Computed values

scalar-relativistic PBE0 gives the P + Ar system (two neutral atoms in free space) (lowest electronic state found, relative to the separate atoms) (remark: not checked against measurements) an E_int at R = 1 Å of 82.44 eV, an E_int at R = 1.1 Å of 53.75 eV, an E_int at R = 1.2 Å of 34.95 eV, an E_int at R = 1.3 Å of 22.87 eV, an E_int at R = 1.4 Å of 15.16 eV and an E_int at R = 1.5 Å of 10.24 eV.
ωB97X-D3(BJ) predicts that gaseous SiH2MeCl⁺ (doublet, cation of: chloro(methyl)silane) has a Si–H distance (center to ligand) of 1.469 Å, an internuclear separation R(Si–C) of 2.194 Å, an internuclear separation R(Si–Cl) of 1.978 Å, a θ(C–Si–Cl) of 101 deg, a θ(C–Si–H) of 98 deg and a θ(Cl–Si–H) of 116 deg.
ωB97M-V//ωB97X-D3(BJ) predicts that gaseous Cr(CO)2⁻ (quartet, anion of: dicarbonylchromium) (remark: the doublet is spin-contaminated, so the true gap may differ much; a ground state's spin is unsure; spin-contaminated) has a relative electronic energy of the doublet state (quartet = 0) of 0.44 eV.
LDA on r2SCAN geometries predicts that the I3 (T2) fault on the (0001) plane of yttrium (P6_3/mmc, no. 194) (remark: not checked against measurements) has a fault energy per unit area of -8.8 mJ/m².